We ran HSE06 hybrid DFT on an O–Cd defect pair (O<sub>P</sub>–Cd<sub>In</sub>) in ZB indium phosphide (lowest formation energy configuration for each q) and found that its hydrostatic strain-induced shift in formation energy for charge state q = 0 at ΔV/V = -1.5% is -96 meV, its hydrostatic strain-induced shift in formation energy for charge state q = 0 at ΔV/V = +1.5% is 85 meV, its strain-induced change in formation energy of the defect in charge state 0, most favourable orientation, (001) biaxial strain of -2% is -135 meV, its strain-induced change in formation energy of the defect in charge state 0, most favourable orientation, (001) biaxial strain of +2% is 91 meV, its change in defect formation energy at -1% strain under uniaxial stress along [110] for charge state 0, most favorable orientation is -48 meV and its change in defect formation energy at +1% strain under uniaxial stress along [110] for charge state 0, most favorable orientation is 4 meV.
When an excess Ni atom in a SiC:H dielectric with 42% H (charge state q = 0, lowest-energy site per supercell, averaged over supercells) is calculated with r2SCAN meta-GGA (remark: the glass is a bond-switching model), the total magnetization is 0.0 μ_B.
We ran r2SCAN meta-GGA on a Nb–Ca defect pair (Nb<sub>Zr</sub>–Ca<sub>Zr</sub>) in monoclinic zirconia in P2<sub>1</sub>/c (net charge -1 e) (remark: such values missed their lab check) and found that its initial-state O 1s core-level binding-energy shift relative to the perfect crystal (single atom 3.0 Å from the defect center, lower value of the 2 inequivalent sites at that distance) is -0.44 eV, its initial-state ΔE<sub>B</sub>(O 1s) w.r.t. perfect crystal (one atom at r = 3.0 Å from defect center, higher-valued of 2 site types at this r) is 0.07 eV, its O 1s binding energy shift relative to defect-free bulk in the initial-state approximation (single atom 3.4 Å from the defect centre) is -0.62 eV, its initial-state O 1s core-level binding-energy shift relative to the perfect crystal (single atom 3.8 Å from the defect center, lower value of the 2 inequivalent sites at that distance) is -0.55 eV, its initial-state ΔE<sub>B</sub>(O 1s) w.r.t. perfect crystal (one atom at r = 3.8 Å from defect center, higher-valued of 2 site types at this r) is 0.00 eV and its O 1s binding energy shift relative to defect-free bulk in the initial-state approximation (single atom 4.0 Å from the defect centre) is 0.09 eV.
When the vapor-phase ligand metathesis of AlHCl<sub>2</sub> with BH<sub>3</sub> giving AlH<sub>2</sub>Cl and BH<sub>2</sub>Cl is calculated with PBE0-D3(BJ)//ωB97X-D3(BJ) (remark: not checked against measurements), the molar reaction enthalpy Δ<sub>r</sub>H at T = 298 K is 54.0 kJ mol⁻¹.
When gaseous NHtBu (name: tert-butylaminyl radical) is calculated with binary-encounter-Bethe (BEB) theory on G0W0 levels//ωB97X-D3(BJ) (remark: not checked against measurements), the total ionisation cross section σ<sub>ion</sub> for 100 eV electrons is 13.5 Å², the total ionisation cross section σ<sub>ion</sub> for 200 eV electrons is 10.7 Å², the total ionisation cross section σ<sub>ion</sub> for 500 eV electrons is 6.26 Å² and the total ionisation cross section σ<sub>ion</sub> for 1000 eV electrons is 3.79 Å².
When Al(C<sub>2</sub>H<sub>5</sub>)<sub>3</sub>/Al<sub>3</sub>Ta(110) (Al termination, N(CH<sub>3</sub>)<sub>2</sub> precoverage 2.9 nm⁻²) (surface cell area 1.4 nm²) is calculated with rev-vdW-DF2 (remark: it may split as it lands), the net Bader charge of the adsorbate is -0.05 e, the adsorption-induced work function shift Δφ is 0.13 eV and the highest harmonic vibrational frequency of the adsorbate is 2984 cm^-1.
When adsorbed MoO<sub>2</sub>Br<sub>2</sub> on Si-terminated Mo<sub>3</sub>Si(110) carrying 7.4 pre-adsorbed Cl per nm² (surface cell area 1.35 nm²) is calculated with optB88-vdW//rev-vdW-DF2 (remark: the same calculation in rev-vdW-DF2 missed its lab check on clean surfaces; the layer rearranges into a higher form than its reference, and a lower one may exist), the adsorption energy, with more negative values meaning stronger binding is -1.46 eV.
We ran HSE06 hybrid DFT on Hf on Si's site next to a vacancy of N in beta-Si3N4 in P63/m (on the N site with 3 Si neighbours at a mean 1.73 Å, net spin 0 μB at charge -1 and 1 μB at charge -2, in a metastable form at charge -2) and found that its offset ΔQ of the potential energy curve minima for charge states -1 and -2 is 1.38 amu^½ Å and its maximum ionic displacement between the -1 and -2 charge states is 0.08 Å.
We ran r2SCAN+rVV10 with HSE06 band edges on substitutional Sr on the Al site in cubic Al<sub>4</sub>Sb<sub>3</sub>As in P-43m (ordered phase of the alloy, optimal growth conditions for incorporation, chemical potentials of -2.3 eV (Sr) and -0.42 eV (Al) relative to their elemental references) (remark: not converged with the cell's size; not checked against measurements) and found that its formation energy in the +1 charge state with the Fermi level at the valence band maximum is 2.60 eV, its formation energy in the 0 charge state with the Fermi level at the valence band maximum is 2.56 eV, its formation energy in the -1 charge state with the Fermi level at the valence band maximum is 3.12 eV and its formation energy with the Fermi level at midgap is 2.40 eV.
When C on B's site next to N on B's site in h-BN in P63/mmc (at the measured lattice, charge -1, atom: N with 2 N at 1.45 to 1.46 Å, part of the defect) is calculated with HSE06 ΔSCF on r2SCAN geometries (remark: such values missed their lab check), the N 1s XPS chemical shift relative to the defect-free host is -2.15 eV.
When the reaction Ta-O + HBr → Ta-Br + H-O of one molecule with one Ta-O bond in amorphous phase of Ta<sub>2</sub>O<sub>5</sub> (one site chosen for a low-lying TS, d(Ta–O) = 1.89 Å, ∠Ta–O–Ta = 160°, 5 O on the attacked Ta, 2 Ta on the leaving O) is calculated with r2SCAN+rVV10 (remark: a learned potential made the glass; the molecule splits at another bond first; the attacked bond doesn't fully break), the ZPE(products) − ZPE(free reactant molecule) − ZPE(empty glass) is 0.17 eV.
We ran transition-state theory on r2SCAN+rVV10 on the reaction Si-CH3 + HBr → Si-Br + CH4 of one molecule with one Si-CH3 bond in non-crystalline SiC hydrogenated to 42 at.% H (cell formula Si<sub>40</sub>C<sub>44</sub>H<sub>60</sub>) (bond length 1.89 Å, site chosen for a low product, attacked atom Si (4 C), leaving atom C (3 H, 1 Si, at 104°, 109° and 122° to the bond)) (remark: not checked against measurements; the glass is a bond-switching model; may be several orders of magnitude too high; the highest of 2 saddles; a higher saddle may lie on the way; no tunnelling or back reaction) and found that its intrinsic rate constant at 25 °C with the molecule in place at the bond (log10 of the value in s⁻¹) is -20.0 and its log10(r/s⁻¹) for the per-bond rate r at 25 °C and an equilibrium gas pressure of 1 bar is -22.9.
When Co on Pb's site in PbZrO3 in Pbam (on the 4g site with 4 O neighbours at a mean 2.50 Å) is calculated with r2SCAN with HSE06 band edges (remark: such peaks were too low in GaN; this method missed its lab check on levels), the emission peak energy for radiative electron capture in charge state +1 is 1.37 eV.
When the band of the rock of SiH3 bonded to Si (mixed with the motion of the slab's own bonds; 4 modes per cell) at the reacting site after the step Si2H6(g) → SiH3* + SiH3* (at the two atoms of one dimer (bare Si and bare Si)) on otherwise H-covered Si0.75Ge0.25(001)-2×1 (2.4 nm² cell) is calculated with r2SCAN+rVV10 (remark: the product may have lower forms), the intensity-weighted band center in the harmonic approximation is 518 cm^-1 and the harmonic frequency with H replaced by D is 410 cm^-1.
When an individual Si adatom on the Ru(0001) slab with all fcc sites occupied by H atoms is calculated with rev-vdW-DF2 (remark: the same calculation in r2SCAN+rVV10 missed its lab check on barriers), the minimum activation energy for surface diffusion by hopping is 0.705 eV.
We ran r2SCAN ΔSCF on r2SCAN+rVV10 geometries on a C atom (in C5H9O2; bonded to 3 H and C; one of 2 alike) of reacted acetylacetone (enol) (turned into C5H9O2 (with H from the slab, on Si)) on hydrogen-passivated Si(100)-2×1 surface with a single H on every dimer atom (θ = 0.85 nm⁻²) (remark: not checked against measurements; other products may be lower) and found that its C 1s binding energy shift referenced to gas-phase 2,4-pentanedione (C bonded to 3 H and C), mean over 2 such atoms is -1.82 eV, its initial-state part of the C 1s shift (relative to C bonded to 3 H and C in gaseous Hacac, a mean over 2 such atoms) is -0.30 eV and its final-state (screening) part of the C 1s shift (relative to C bonded to 3 H and C in gaseous Hacac, a mean over 2 such atoms) is -1.52 eV.
We ran r2SCAN meta-GGA on the bound Cl–vacancy pair, with the vacancy on the N site, in tetragonal TiAlN<sub>2</sub> in I4<sub>1</sub>/amd (Cl with 3 Al + 3 Ti + 2 N neighbours) and found that its d<sub>min</sub>(Cl-Al) is 2.23 Å, its d<sub>min</sub>(Cl-Ti) is 2.30 Å, its d<sub>min</sub>(Cl-N) is 2.79 Å and its distance from Cl to the nearest ideal N lattice site (vacant) is 0.02 Å.
We ran G0W0@r2SCAN + r2SCAN relaxation energies on substitutional Ru on the Ti site in rhombohedral barium titanate (remark: less sure for a partly filled d or f shell; a charge may not be stable; the host's gap is unsure; a doubtful quasiparticle; not converged with the cell's size; not checked against measurements) and found that its ε(+4/+3) − E<sub>v</sub> is 0.24 eV.
When F on O's site in a stack of amorphous SiO2 between TaN(001) electrodes with 4.0 more O per nm² (9.2 Å from the electrode's outer plane at interface 1, in the amorphous SiO2, at a site bonded to 2 Si, 8.0×10¹³ per cm²) is calculated with LAK (remark: one site in one model; another charge is nearly as low), the equilibrium defect charge state at the electrode's Fermi level is 0.00 e, the number of electrons donated to the metal gate by the defect, Bader partitioning is 0.01 and the fluorine Bader charge is -0.88 e.
We ran r2SCAN meta-GGA on S substituting for Ti at the coincidence interface of C54 TiSi<sub>2</sub>(001) with N-terminated TiN(111) (one solute atom per 1.38 nm², matched at 7:19 surface cells, rotated by 4.2°, TiN strained by -3.1% and -3.6%, with a the shortest axis and c the longest) (remark: this method missed its lab check; an idealized interface, with no sites tried inside the TiN; may depend strongly on the coverage; the host has moments that may be an artifact; the conductor would break within itself first; the fracture surfaces are metastable) and found that its Rice-Wang strengthening energy per solute atom (positive = strengthening, negative = embrittling), solute remaining on the TiSi<sub>2</sub> surface is -3.74 eV and its change in work of separation per unit area, solute on the TiSi<sub>2</sub> fracture surface is -0.44 J m-2.
We ran r2SCAN molecular dynamics on one impact of a neutral 50 eV Ar atom on amorphous Al<sub>2</sub>O<sub>3</sub> with no surface termination (θ = 0°, aim point 0.1 Å from the topmost Al, impact parameter 0.10 Å to an Al 0.5 Å below the top and 1.69 Å to an O at the top, T = 0 K, depth positive below the host's top atom, negative above) (remark: one trajectory, not a mean; a learned potential made the glass) and found that its projectile depth at 0.8 fs is -3.37 Å, its projectile depth at 5 fs is -2.72 Å, its projectile depth at 9.2 fs is -2.07 Å, its projectile depth at 13.4 fs is -1.43 Å, its projectile depth at 18.6 fs is -0.73 Å and its projectile depth at 19.5 fs is -0.65 Å.
We ran r2SCAN+rVV10 on single In atom on freestanding pristine monolayer SnS<sub>2</sub> in the 1T phase (remark: this method missed its lab check; a lower state that displaces an atom of the sheet isn't counted) and found that its formation energy at the most stable site, referenced to bulk In is 0.37 eV.
We ran optB88-vdW//rev-vdW-DF2 on CH<sub>3</sub>NCCH on the θ-CuAl<sub>2</sub>(101) surface terminated by Al and Cu (remark: the same calculation in rev-vdW-DF2 missed its lab check) and found that its E<sub>f</sub> [CH<sub>4</sub>(g)/NH<sub>3</sub>(g)/H<sub>2</sub>(g) reference] is 3.67 eV.
When a Ti–Ga defect pair (Ti<sub>Si</sub>–Ga<sub>Si</sub>) in 4H-silicon carbide in P6<sub>3</sub>mc (4H polytype, charge 0, spin 1/2, on the hexagonal site of Si and the quasi-cubic site of Si, about Cs symmetry, nucleus: C with 4 Si at 1.89 to 1.90 Å, 3.0 Å from the atom with the most spin, mean of 2 alike) is calculated with PBEsol on HSE06 geometries (remark: probably depends on the cell's size), the A<sub>iso</sub>(¹³C) is 4.05 MHz, the anisotropic ¹³C HFC A<sub>aniso</sub> (A∥ = A<sub>iso</sub> + 2A_aniso) is 6.33 MHz and the net spin within the atom's Voronoi cell is 0.058 electrons.